DFT results

Formula, Space group, System, Method, Remark, Result
"GaN(0001)-(2×2)-Ga_ad, clean surface", -, "reaction AsH3(g) → AsH2* + H* (dissociative adsorption; AsH2 goes to the Ga rest atom and H to the Ga adatom) at an adatom and the nearest rest atom (bare Ga and bare Ga), 1.05 nm² slab cell", r²SCAN+rVV10, -, As-Ga distance at the transition state (a bond that the reaction forms) 2.46 Å; H-Ga distance at the transition state (a bond that the reaction forms) 2.08 Å; As-H distance at the transition state (a bond that the reaction breaks) 1.74 Å; lower bound on the transition state's imaginary frequency 773 cm-1
non-crystalline silicon oxycarbide containing 9 atom % C but no H (simulation cell Si42C10O64), -, "reaction Si-O + CH3OH → Si-OCH3 + H-O of one molecule with one Si-O bond, one bond selected for low E_TS, r = 1.67 Å, CN(attacked Si) = 4 O, CN(leaving O) = 2 Si, θ(Si–O–Si) = 158°", PBE0-D3(BJ) on r²SCAN+rVV10 geometries, not checked against measurements; the glass is a bond-switching model; other bonds change too, energy of the molecule beside the bond before it reacts (relative to the free gas and the empty glass) -1.05 eV
a-Ru48Al12O40, -, generated by melt quenching, PBEsol, "its elements have begun to separate, so it may depend on the cell's size; a learned potential made the glass", density 7.88 g/cm³
amorphous indium zinc oxide with an atomic In:Zn ratio of 2:1, -, "O atom (bonded to 1 In and 2 Zn; 1.99 Å from the defect) at interstitial H (charge -1; as a hydroxyl; nearest metals Zn at 2.4 Å, Zn at 2.6 Å, In at 2.7 Å, In at 2.8 Å and In at 2.8 Å)", r2SCAN, "such values missed their lab check; a learned potential made the glass; it may ionize in a larger cell; metals trap two of the electrons, and in HSE06 such forms are almost never as stable as charge +1", quadrupole coupling C_Q of ¹⁷O -5.09 MHz; field-gradient asymmetry η 0.61
elemental silicon-I, -, "carbon-zinc pair (C_i–Zn_Si), spin magnetic moments of 1 and 0 μB in charge states +1 and 0, respectively", HSE06 + one-dimensional multiphonon theory, "it has rearranged away from the named sites; the same atoms are lower as another defect; such values missed their lab check badly, and real capture can be far faster", direct multiphonon capture cross-section at 300 K (hole capture at charge 0) 5.1e-16 cm²; direct multiphonon capture cross-section at 150 K (hole capture at charge 0) 5.7e-16 cm²; direct multiphonon capture cross-section at 450 K (hole capture at charge 0) 4.2e-16 cm²; direct multiphonon capture coefficient at 300 K (hole capture at charge 0) 7.9e-09 cm³/s; activation energy of the capture cross-section near 300 K (hole capture at charge 0) -0.01 eV
extra Cl atom at an interstitial site near the amorphous HfO2/amorphous In3GaZn2O8 interface, -, "in a-In3GaZn2O8, 0.3 Å from interface 2, nearest neighbours 1 O + 1 Zn (q = +1) and 2 Hf + 1 Zn (q = -1)", HISS, one site in one model; a metastable level in HSE06; the glass itself may hold the carrier; includes a wider rearrangement of the stack; not converged with the cell's size; the same calculation in HSE06 missed its lab check, transition level above valence band of amorphous In3GaZn2O8 (+1/0) 2.75 eV
interstitial H near the orthorhombic Hf0.5Zr0.5O2(100)/amorphous Al2O3 interface, -, "6.4 Å into the orthorhombic Hf0.5Zr0.5O2 from interface 1, bonded to 1 O at charge +1, bonded to 1 Hf + 2 Zr at charge -1, Fermi level at the VBM of orthorhombic Hf0.5Zr0.5O2, against H2 molecules", HSE06, one site in one model; not checked against measurements, formation energy (charge +1) -2.63 eV; formation energy (charge -1) 5.13 eV
wurtzite aluminium nitride, -, "ruthenium substituting for aluminum, charge -1, spin 1, about C3v symmetry, nucleus: N with 3 Al at 1.86 Å and 1 Ru at 2.13 Å, 2.13 Å from the atom with the most spin", HSE06, the ground state is unsure, principal ¹⁴N hyperfine value (smallest in size) -0.96 MHz; principal ¹⁴N hyperfine value (middle in size) -0.96 MHz; principal ¹⁴N hyperfine value (largest in size) -3.06 MHz; core-polarization part of the isotropic ¹⁴N hyperfine coupling 0.23 MHz
C on O's site with added H near the interface of amorphous Al2O3 on bixbyite In2O3(001), -, 0.4 Å into the amorphous Al2O3 from interface 1, r2SCAN, one site in one model; shallow levels aren't counted; the passivant doesn't stay bonded at the defect; a nearby site is lower; a lower state of another sort isn't counted; includes a wider rearrangement of the stack; its depth differs with its charge, stable charge with the Fermi level at the VBM of bixbyite In2O3 7 e; stable charge with the Fermi level at the CBM of bixbyite In2O3 5 e
"fluorinated monoclinic HfO2(-111), with 18.3 F per nm²", -, "ligand transfer F* + Al(CH3)3 → CH3* + AlF(CH3)2, which hands CH3 to a top Hf atom (originally bonded to 5 F and 3 O; already with 1 CH3 in place of as many F), 1.31 nm² cell", r²SCAN+rVV10, "this method missed its lab check on barriers; a higher saddle may lie on the way; a surface atom is also pulled from its site; the starting surface has a lower form; the surface is metastable, as it has a lower form", activation barrier (from the adsorbed state) 0.83 eV; transition-state energy (relative to the separated reactants) 0.01 eV; reverse barrier (from the adsorbed products) 1.47 eV
amorphous gallium zinc oxide with an atomic Ga:Zn ratio of 5:1, -, "O vacancy with two H 2.3 and 2.4 Å away (charge +1; as H2; the missing O was bonded to 3 Ga; the metals nearest to the vacant site are Ga at 1.7 Å, Ga at 2.6 Å, Ga at 2.8 Å, Ga at 2.9 Å and Ga at 3.4 Å)", r2SCAN, not checked against measurements; a learned potential made the glass; this form is never the stable one in HSE06, "standard deviation of the whole ESR pattern from In, Ga and H hyperfine splittings 161.5 mT; standard deviation of the whole ESR pattern from In, Ga and H hyperfine splittings (without the nucleus that adds most) 4.7 mT; participation ratio of the spin (as a share of a cell of about 170 atoms) 0.018"
Al3GaP4, P-43m, "sodium interstitial defect, alloy with ordered site occupancies", HSE06, a lower state may be missing; this method missed its lab check, highest stable charge 1 e; lowest stable charge 0.00 e
lone Au adatom on biaxially stretched single-layer WSe2 (1.5% tensile strain), -, -, PBEsol, the same calculation in r2SCAN+rVV10 missed its lab check on barriers, hopping diffusion barrier in the easiest direction 0.102 eV
TaN (tantalum(III) nitride), P-62m, gold substituting for nitrogen, r2SCAN, not checked against measurements; may not be converged with the cell's size, solution energy (against bulk Au and N2) 9.82 eV
W (wolfram), Im-3m, "Al impurity on the (110) surface, Al adatom at the step of unreconstructed vicinal (5 4 -1), 11.6 Å wide terraces, one Al every 8.2 Å along the [1-11] step direction", PBEsol, converged only to about 0.04 eV, change in the work function from the clean surface's -0.02 eV
alpha-cristobalite SiO2 (101) surface carrying 4.9 × 10¹⁴ single silanols/cm², -, "band of the Zn-C stretch of CH2 bonded to C and Zn (mixed with the bend of OH bonded to Hf and Si; one mode per cell) at the reacting site after the step Hf-O-H* + ZnEt2 → Hf-O-ZnEt* + C2H6 (earlier: HfCl4 binds at O-H and loses Cl as HCl, then H2O replaces the grafted group's Cl with OH, releasing HCl (three times)), lateral cell size 1.6 nm²", PBEsol, "not checked against measurements; another conformer than in r2SCAN+rVV10; the product may have lower forms; less sure, as it couples to atoms that were held", "infrared intensity (per cell, field normal to the surface) 0.9 km/mol"
β-Si3N4(0001) slab carrying 6.0 NH2 and 6.0 NH per square nanometer, -, "one impact of a neutral 25 eV Ar atom, along the surface normal, aiming point 0.1 Å from the uppermost Si atom, trajectory missing H 0.9 Å above the top by 0.52 Å and N at the top by 0.98 Å, 0 K slab, depth d > 0 below the host's highest atom, d < 0 above it", r²SCAN molecular dynamics, "one trajectory, not a mean", kinetic energy of the slab (at 44.5 fs) 6.94 eV; kinetic energy of the slab (at 46.9 fs) 7.06 eV; kinetic energy of the slab (at 87.7 fs) 6.95 eV; kinetic energy of the slab (at 118.4 fs) 8.57 eV; kinetic energy of the slab (at 133.1 fs) 9.05 eV; kinetic energy of the slab (at 163.2 fs) 7.17 eV
Mo3Si (trimolybdenum silicide), Pm-3n, "cadmium impurity atoms dissolved, element-rich limits at μ_i = μ_i(pure element) or where a vacancy formation energy reaches zero, other compounds neglected", RPBE on r²SCAN geometries, not checked against measurements; this route is in doubt, "equilibrium activation energy of diffusion as an interstitial, from its most stable site (Mo-rich) 8.39 eV; equilibrium activation energy of diffusion as an interstitial, from its most stable site (Si-rich) 7.17 eV"
H adatom on Rh(211) precovered with 3.7 Si atoms per nm², -, simulation cell of 1.07 nm² in the surface plane, r²SCAN+rVV10//rev-vdW-DF2, the same calculation in rev-vdW-DF2 missed its lab check on clean surfaces; the slab's lower magnetic state isn't used, formation energy (against H2(g)) -0.71 eV; change in adsorption energy from the clean surface (positive if weaker) -0.03 eV
2H-MoS2 (P63/mmc) with Sb on 1% of the S sites (3.7×10²⁰ cm⁻³), -, "bulk layered crystal, periodic array of neutral dopants, at the undoped r2SCAN+rVV10 lattice", r²SCAN+rVV10, not checked against measurements, mean linear lattice strain if the cell were freed 0.066 %; lattice strain along c if the cell were freed -0.129 %; lattice strain perpendicular to c if the cell were freed 0.164 %; linear lattice strain per dopant density 1.79 Å³; calculated change in the band gap from the dopants' lattice strain alone -0.010 eV
the reaction CHCCHCHCCH2C* + O* → CCH2CCHCHCC* + OH* on Ir(100), -, -, RPBE//rev-vdW-DF2, -, activation barrier from the separately adsorbed reactants 1.43 eV
CoSi2(111) (Si-terminated)/β-Si3N4(0001) CSL interface with Mg in place of Co, -, "lowest-energy site, one solute atom per 0.49 nm², 4:1 surface unit cell match, twist angle 0°, Si3N4 strain -1.2% and -1.2%", r2SCAN, "an idealized interface, with no sites tried inside the Si3N4", shortest Mg-N distance from the solute 2.25 Å; shortest Mg-Si distance from the solute 2.58 Å; Bader charge of the Mg solute 1.68 e; Voronoi volume of the Mg solute 14.8 Å³
amorphous SiO2 with one OH group per six Si atoms (Si36O75H6 model), -, "reaction Si-OH + H2S → Si-SH + H2O of one molecule with one Si-OH bond, at one 1.62 Å bond picked as typical, with the attacked Si bonded to 4 O, and the leaving O to 1 H and 1 Si at an angle of 114° to the bond, in the product", r²SCAN+rVV10, the glass is a bond-switching model, distance from the attacked Si to the molecule's S 2.11 Å
elementary step SiH3CH3* → SiH2CH3* + H* on the Si termination of TaSi2(10-12) at 7.9 nm⁻² Br precoverage, -, simulation cell of 1.53 nm² in the surface plane, rev-vdW-DF2, "this method missed its lab check on clean surfaces' barriers; the layer has a lower arrangement that the search missed; the surface itself rearranges; the layer rearranges into a higher form than its reference, and a lower one may exist; may include a further rebuilding of the surface; only an estimate, as no saddle converged", "energy of the transition state relative to the gas-phase reactant 0.99 eV; energy of the transition state less that on the clean surface, both relative to the gas 1.76 eV"
hafnon (hafnium(IV) silicate), -, "vacancy-fluorine pair (V_Hf–F_O), charge 0, spin 1/2, about C1 symmetry, nucleus: Hf with 8 O at 2.11 to 2.27 Å, 4.17 Å from the atom with the most spin", PBEsol on HSE06 geometries, this charge is never the stable one; the isotropic part lacks core polarization, isotropic ¹⁷⁷Hf hyperfine coupling a -1.50 MHz; axial ¹⁷⁷Hf hyperfine coupling b (A∥ = a + 2b) 0.18 MHz
CdTe (cadmium(II) telluride), F-43m, "one-dimensional strain normal to (100), laterally clamped", r2SCAN, -, stiffness of the softest long-wavelength acoustic wave (at 24% tensile strain) 4.1 GPa
an extra F atom in amorphous Ru80P20, -, mean over cells, r2SCAN, not checked against measurements; leaves out a cell with no converged saddle; a learned potential made the glass, zero-point correction to the activation energy of permeation (from F2 gas) 0.02 eV
the gas-phase ligand exchange Ni(dmap)2 + SiH(CH3)3 → NiH(dmap) + Si(CH3)3(OCH(CH2N(CH3)2)(CH3)), -, dmap: 1-dimethylamino-2-propoxide, ωB97M-V//ωB97X-D3(BJ), not checked against measurements, reaction enthalpy at 298 K 62.8 kJ/mol; Gibbs energy of reaction at 100 °C and 1 bar 38.8 kJ/mol; Gibbs energy of reaction at 200 °C and 1 bar 32.6 kJ/mol; Gibbs energy of reaction at 300 °C and 1 bar 26.4 kJ/mol; Gibbs energy of reaction at 400 °C and 1 bar 20.2 kJ/mol
"antipolar orthorhombic (Pbca) Hf0.5Zr0.5O2 doped with 12.5 cat.% La, charge-compensated by oxygen vacancies on 3.12% of the O sites", -, "epitaxially strained to the (001) plane of the polar phase at -2% biaxial strain, in its own lowest-energy orientation, single Hf14Zr14La4O62 SQS", LDA, not checked against measurements, energy relative to the monoclinic film -50.1 meV per formula unit
amorphous In-Ga-Zn-O (In:Ga:Zn = 2:1:3), -, "O atom (bonded to 2 In and 2 Zn; 2.33 Å from the defect) at an O vacancy holding one H (charge -1; as H on metal; the missing O was bonded to 2 In and 2 Zn; nearest metals Zn at 1.7 Å, In at 1.8 Å, Zn at 2.0 Å, In at 2.4 Å and In at 3.5 Å)", r2SCAN, "such values missed their lab check; a learned potential made the glass; it may ionize in a larger cell; metals trap two of the electrons, and in HSE06 such forms are almost never as stable as charge +1", quadrupole coupling C_Q of ¹⁷O 2.38 MHz; field-gradient asymmetry η 0.33
interstitial O2 molecule in a-InGaZnO of composition In:Ga:Zn = 3:2:1, -, mean over near-void sites, HSE06 + transition-state theory with r²SCAN prefactors, a learned potential made the glass; not checked against measurements; it may sooner change its charge at most sites; a lower hop is often missed; one hop doesn't show how mobile it is, "log10 of the lowest-barrier hop's rate per second (charge 0, O2 moves to another place, at 100 °C) -14.0; log10 of the lowest-barrier hop's rate per second (charge 0, O2 moves to another place, at 250 °C) -6.5; log10 of the lowest-barrier hop's rate per second (charge 0, O2 moves to another place, at 400 °C) -2.4"
bilayer of GaSe-type GaInSe2 (Se-Ga-In-Se from the bottom) in AbbA AbbA stacking, -, "registry given bottom first, anions in caps", optB86b-vdW, not checked against measurements, electrostatic potential step (vacuum above minus below) -358.9 mV